DFT results

| formula | system | method | remark | result |
|---|---|---|---|---|
| bare Si(100), with buckled dimers (p(2×2)) | one impact of a neutral 25 eV Ar atom, incident at 30° from the normal, on a line that passes 0.69 Å from Si at the top and 1.27 Å from Si 1.4 Å below the top, slab at 0 K | r²SCAN molecular dynamics | one trajectory, not a mean | maximum depth d_max of Ar below the topmost host atom (negative above it) 0.90 angstrom; nearest approach of the impinging particle to any silicon atom 1.59 angstrom; max. recoil KE of any Si slab atom 10.71 eV |
| α-cristobalite SiO2 (101) with 4.9 Q3 silanols/nm², after 4.9 HCl/nm² was added | one impact of a neutral 50 eV Ar atom, incident along the normal, aimed at a point 0.1 Å from the highest Si atom, on a line that passes 1.42 Å from Cl 2.3 Å above the top and 0.07 Å from H 0.8 Å above the top, slab at 0 K | r²SCAN molecular dynamics | one trajectory, not a mean | maximum depth d_max of Ar below the topmost host atom (negative above it) 0.09 angstrom; nearest approach of the impinging particle to any chlorine atom 1.80 angstrom; nearest approach of the impinging particle to any hydrogen atom 1.50 angstrom; nearest approach of the impinging particle to any oxygen atom 1.60 angstrom; nearest approach of the impinging particle to any silicon atom 2.59 angstrom; max. recoil KE of any Si slab atom 10.36 eV |
| single layer of WS2 | one impact of a neutral 25 eV Ar atom, incident along the normal, on a line that passes 0.49 Å from S at the top and 1.42 Å from W 1.6 Å below the top, slab at 0 K | r²SCAN molecular dynamics | one trajectory, not a mean | maximum depth d_max of Ar below the topmost host atom (negative above it) -0.79 angstrom; nearest approach of the impinging particle to any sulfur atom 1.63 angstrom; nearest approach of the impinging particle to any tungsten atom 2.62 angstrom; max. recoil KE of any S slab atom 8.82 eV; max. recoil KE of any W slab atom 4.07 eV |
| fluorinated monoclinic HfO2(-111), with 18.3 F per nm² | one impact of a neutral 50 eV Ar atom, incident along the normal, aimed at a point 0.1 Å from the highest Hf atom, on a line that passes 0.54 Å from F 1.8 Å above the top and 0.10 Å from Hf at the top, slab at 0 K | r²SCAN molecular dynamics | one trajectory, not a mean | maximum depth d_max of Ar below the topmost host atom (negative above it) -1.54 angstrom; nearest approach of the impinging particle to any fluorine atom 1.37 angstrom; nearest approach of the impinging particle to any hafnium atom 1.89 angstrom; nearest approach of the impinging particle to any oxygen atom 1.98 angstrom |
| clean β-Si3N4 (0001) surface after reconstruction | one impact of a neutral 75 eV Ar atom, incident along the normal, aimed at a point 0.1 Å from the highest Si atom, on a line that passes 0.10 Å from Si 0.6 Å below the top and 1.66 Å from N at the top, slab at 0 K | r²SCAN molecular dynamics | the slab is thin for this impact; one trajectory, not a mean | maximum depth d_max of Ar below the topmost host atom (negative above it) -0.18 angstrom |
| O/W(110) with 14.2 O per nm² added to the bare surface | one impact of a neutral 15 eV Ar atom, incident along the normal, on a line that passes 1.43 Å from O 1.2 Å above the top and 1.75 Å from O 1.2 Å above the top, slab at 0 K | r²SCAN molecular dynamics | one trajectory, not a mean | maximum depth d_max of Ar below the topmost host atom (negative above it) -1.62 angstrom; nearest approach of the impinging particle to any oxygen atom 1.96 angstrom; nearest approach of the impinging particle to any tungsten atom 1.99 angstrom; max. recoil KE of any W slab atom 0.85 eV; max. recoil KE of any O slab atom 1.41 eV |